{"formula": "amorphous Al₂O₃ with 7.2 OH per 100 Å² of surface", "case": "reaction Mo(MeCp)(CO)2(NO) → Mo(MeCp)(CO)(NO)* + CO (Mo(MeCp)(CO)2(NO) = dicarbonyl(methylcyclopentadienyl)(nitrosyl)molybdenum) at a full inhibitor layer of (dimethylamino)trimethylsilane (bound by SiMe3(NMe2) + H* → SiC3H9* + C2H7N; 2.7 per nm²), less one molecule per cell,, 1.11 nm² periodic slab, gas held at 10 Pa", "xc": "transition-state theory on rev-vdW-DF2//r2SCAN+rVV10", "remark": "not checked against measurements; from a constrained structure, not a true saddle; one patch of a glass that a learned potential made; the slab has a lower form; the true top may be higher; with estimated vibrations", "log10 of the net rate per site in s⁻¹ at 150 °C, ignoring competing reactions": -5.0, "log10 of the net rate per site in s⁻¹ at 250 °C, ignoring competing reactions": -4.6, "log10 of the net rate per site in s⁻¹ at 350 °C, ignoring competing reactions": -4.2}
{"formula": "amorphous SiO2 with 4.1 OH per nm²", "case": "reaction [C2H3O2]* + MoO2Cl2 → Cl* + [C2H3O2]MoO2Cl at a full inhibitor layer of acetic acid (bound by AcOH + OH* → C2H3O2* + H2O; 3.4 per nm²), 1.45 nm² cell, gas at 10 Pa", "xc": "transition-state theory on rev-vdW-DF2//r2SCAN+rVV10", "remark": "not checked against measurements; a higher saddle may lie on the way; an unconfirmed saddle; one patch of a glass that a learned potential made; the by-product is still bonded; the slab has a lower form; with estimated vibrations", "log10 of the net rate per site in s⁻¹ at 250 °C, ignoring competing reactions": -9.5, "log10 of the net rate per site in s⁻¹ at 400 °C, ignoring competing reactions": -7.5, "log10 of the net rate per site in s⁻¹ at 550 °C, ignoring competing reactions": -6.3}
{"formula": "clean Ru(0001)", "case": "reaction AlCl3 → AlCl2* + Cl* at a full inhibitor layer of aniline (bound by aniline → C6H6N* + ½ H2; 1.9 per nm²), 1.57 nm² periodic slab, gas held at 10 Pa", "xc": "transition-state theory on rev-vdW-DF2//r2SCAN+rVV10", "remark": "not checked against measurements; an unconfirmed saddle; with estimated vibrations", "log10 of the net rate per site in s⁻¹ at 150 °C, ignoring competing reactions": 4.3, "log10 of the net rate per site in s⁻¹ at 250 °C, ignoring competing reactions": 4.3, "log10 of the net rate per site in s⁻¹ at 350 °C, ignoring competing reactions": 4.3}
{"formula": "bare W(110)", "case": "reaction C3H7Si* → C3H7* + Si* at a full inhibitor layer of trichloro(propyl)silane (bound by Si(nPr)Cl3 → SiC3H7* + 3 Cl*; 1.3 per nm²), 1.48 nm² cell", "xc": "transition-state theory on rev-vdW-DF2//r2SCAN+rVV10", "remark": "r2SCAN+rVV10 missed its lab check on layers' densities and losses; the product can fall back, so it assumes a further step that takes 1 s; the products may lie far above their lowest places", "log10 of the net rate per site in s⁻¹ at 150 °C, ignoring competing reactions": -14.3, "log10 of the net rate per site in s⁻¹ at 250 °C, ignoring competing reactions": -11.5, "log10 of the net rate per site in s⁻¹ at 350 °C, ignoring competing reactions": -9.7, "log10 of the net rate per site in s⁻¹ at 450 °C, ignoring competing reactions": -8.3}
{"formula": "β-Si₃N₄(0001) with 6.0 × 10¹⁴ cm⁻² OH and 6.0 × 10¹⁴ cm⁻² NH", "case": "reaction O-[C3H9Si]* + HfCl4 → O-HfCl3* + [C3H9Si]Cl at a full inhibitor layer of (dimethylamino)trimethylsilane (bound by SiMe3(NMe2) + H* → SiC3H9* + C2H7N; 2.0 per nm²), 1.50 nm² periodic slab, gas held at 10 Pa", "xc": "transition-state theory on r2SCAN+rVV10", "remark": "not checked against measurements; the slab has a lower form; with estimated vibrations", "log10 of the net rate per site in s⁻¹ at 150 °C, ignoring competing reactions": -19.4, "log10 of the net rate per site in s⁻¹ at 250 °C, ignoring competing reactions": -15.9, "log10 of the net rate per site in s⁻¹ at 350 °C, ignoring competing reactions": -13.5}
{"formula": "bare TiN(100) surface", "case": "reaction RuO4 → RuO3* + O* at a full inhibitor layer of ethanethiol (bound by EtSH → C2H5S* + ½ H2; 5.0 per nm²), 1.78 nm² periodic slab, gas held at 10 Pa", "xc": "transition-state theory on rev-vdW-DF2//r2SCAN+rVV10", "remark": "not checked against measurements; from a constrained structure, not a true saddle; other bonds change too; the adsorbed precursor is ionized, so this holds only at about one per cell; the inhibitors move aside, over an unknown barrier; with estimated vibrations", "log10 of the net rate per site in s⁻¹ at 150 °C, ignoring competing reactions": 4.3, "log10 of the net rate per site in s⁻¹ at 250 °C, ignoring competing reactions": 4.3, "log10 of the net rate per site in s⁻¹ at 350 °C, ignoring competing reactions": 4.2}